Simulation summary

ωB97X-D3(BJ) run on intermediate of the gas-phase ligand exchange Cu(dmap)2 + SiH2Cl2 → CuH(dmap) + SiHCl2OCH(CH2N(CH3)2)(CH3), doublet, with both the old and the new bonds; dmap: 1-dimethylamino-2-propoxide finished: integrated spin density on the atoms of reactant 1 = 0.82